First-principles data

Task: estimate the r2SCAN on HSE06 geometries result for a Li_Al-O_N pair in wurtzite aluminium nitride (P63mc) (spin-1/2 center with charge 0, near-Cs symmetry).
Answer: summed spin population Σρ(Al) 0.00 electrons, summed spin population Σρ(Li) 0.02 electrons, summed spin population Σρ(N) 0.98 electrons and summed spin population Σρ(O) 0.00 electrons

Task: estimate the DFT-r2SCAN result for interstitial Na at the threading edge (a-type) dislocation in GaN (P63mc) (Burgers vector 1/3⟨11-20⟩, line along [0001], glide plane (1-100), core structure: 8 ring, one defect per 10.4 Å of line) (remark: this method missed its lab check in Si; the clean core has a lower form, which was corrected for; the core shifts or is rebuilt, so it depends on the defects' spacing).
Answer: defect–dislocation interaction energy, attraction counted as positive, Fermi energy 0.5 eV above the valence band edge 3.81 eV and defect–dislocation interaction energy, attraction counted as positive, Fermi energy 2.03 eV above the valence band edge 4.68 eV

Task: estimate the r2SCAN ΔSCF on r2SCAN+rVV10 geometries result for an O atom (in C5H14OSbSiTe; bonded to C and Sb; accepting an H bond from O) of the adsorbed product of the step O-Sb(OEt)2* + Te(SiMe3)2 → O-Sb(OEt)(Te(SiMe3))* + SiMe3(OEt) (earlier: Sb(OEt)3 binds at O-H and loses OEt as EtOH) on α-cristobalite SiO2 (101) with silanol number αOH = 4.9 nm⁻² (single silanols) (adsorption density 0.61 nm⁻²) (remark: its lab check passed, but had no case like this; the product may have lower forms; less sure, as electrons probably drifted into a level that the hole pulls down).
Answer: O 1s core-level binding energy (CLBE, from the surface's pre-adsorption vacuum level, aligned to one measured peak) 537.15 eV, XPS chemical shift of O 1s from the substrate component -0.82 eV and final-state contribution to the O 1s core-level shift relative to the substrate peak -0.89 eV

Task: estimate the DFT-r2SCAN result for Cl on N's site in a stack of amorphous HfO2 between TiN(001) electrodes (in the electrode's outer plane at interface 1, at a site bonded to 5 Ti, 8.6×10¹³ per cm²) (remark: one site in one model; not checked against measurements).
Answer: ΔEf at the gate-electrode Fermi level, Cl2 and N2 molecules as references 1.73 eV

Q: What does DD-r2SCAN + one-dimensional multiphonon theory with HSE06 coupling give for the Os_Sn defect in rutile tin(IV) oxide (total magnetic moment 2 μB for q = +2 and 3 μB for q = +1, metastable configuration at q = +2) (remark: from an extrapolated curve; other routes probably dominate; such values missed their lab check badly, and real capture can be far faster)?
A: The direct multiphonon-emission cross section for valence-band hole capture at room temperature, q = +1 is 2.5e-20 cm².

Task: estimate the PBEsol + Kubo-Greenwood result for cobalt atoms randomly occupying copper lattice sites in copper dialuminide (I4/mcm) (Cu-site fraction 9%, overall site fraction 2.9/100, no phonons, direction-averaged).
Answer: ρ0 7.7 uOhm cm and ρ_res/c (c = defect concentration) 2.7 μΩ cm per % of sites

Task: estimate the DFT-r2SCAN result for cleavage through a sheet of interstitial H in the (100) plane of Mo (Im-3m) (5.03 H per nm² or 1 per 2 primitive cells of the plane, neutral cell, cut between atomic planes 1.58 Å apart, with H in the crystal before cleaving) (remark: r2SCAN probably overstates the clean faces' magnetism; estimated from the stress that remains).
Answer: elongation along the sheet normal 0.08 angstrom

Q: What does DFT-HSE06 give for a V_Ge-H_i pair in diamond-cubic germanium (Fd-3m) (measured cell parameters, net charge -2, electron spin 1/2, defect symmetry close to Cs) (remark: probably depends on the cell's size; sensitive to the k-mesh)?
A: The summed spin population Σρ(Ge) is 0.97 electrons and the summed spin population Σρ(H) is 0.03 electrons.

Task: estimate the DFT-HSE06 result for an As vacancy near the interface of pseudomorphic Al0.25Ga0.75As on GaAs(001) (5.0 Å into the Al0.25Ga0.75As from interface 1, at a site bonded to 1 Al + 3 Ga) (remark: one site in one model).
Answer: net spin magnetic moment in charge state +3 0.00 Bohr magnetons and shortest Ga-Ga distance across the vacancy in charge state +3 4.87 angstrom

Q: What does DFT-HSE06 give for an Ag_Si-H_i pair in diamond cubic elemental silicon (Fd-3m) (lowest-energy configuration for each charge state) (remark: the spin is unsure)?
A: The Fermi level above EV at which the stable charge state changes between +1 and 0, for a hydrostatic volume change of -1.5% is 0.269 eV, the Fermi level above EV at which the stable charge state changes between +1 and 0, for a hydrostatic volume change of +1.5% is 0.184 eV, the ε(+1/0) − E_VBM for the lowest-energy orientation under [110] uniaxial stress at -1% strain is 0.236 eV and the ε(+1/0) − E_VBM for the lowest-energy orientation under [110] uniaxial stress at +1% strain is 0.237 eV.

Q: What does HSE06 ΔSCF on r2SCAN geometries give for Al on Sc's site next to Zr on Sc's site in cubic Sc2O3 (Ia-3) (charge +1, on the Sc site with 6 O at 2.12 Å and the Sc site with 6 O at 2.08 to 2.16 Å, atom: Zr with 6 O at 2.06 to 2.16 Å, part of the defect) (remark: such values missed their lab check, which had only other elements)?
A: The ΔEB(Zr 3d) relative to Zr_Sc (q = +1) is -0.02 eV.

Task: estimate the HSE06-D3(BJ)//r2SCAN+rVV10 result for the reaction O-H* + O-Al(OH)2* → (O)2Al(OH)* + H2O (condensation; following O-H* + AlMe3 → O-AlMe2* + CH4 and then O-AlMe2* + H2O → O-AlMe(OH)* + CH4 and then O-AlMe(OH)* + H2O → O-Al(OH)2* + CH4; the grafted Al is bonded to one O and one OH of the surface) on hydroxylated α-Al2O3 (0001) with a bridging OH density of 15.3 nm⁻² (1.37 nm² supercell) (remark: not checked against measurements).
Answer: reaction energy to the separated products 0.92 eV, reaction energy to the separated products, at the best site found 0.21 eV, ΔE to the adsorbed products (before desorption) 0.38 eV and E_des of the gas-phase product 0.54 eV